Computed values

Q: What does ωB97X-D3(BJ) give for gas-phase oxidative addition of CH3OH at Rh(C2H4)2(acac) to form RhH(C2H4)2(CH3O)(acac) (acac: acetylacetonate)?
A: The Hirshfeld charge at the Rh center of the product is 0.49 e.